DFT results

With r2SCAN+U, we obtain for Mg<sub>8</sub>V<sub>5</sub>O<sub>16</sub> (space group P-1) a largest atomic moment of 1.56 μB, a magnetisation of 0.00 T and a lead of parallel spins over the best other order of -9 meV per magnetic atom.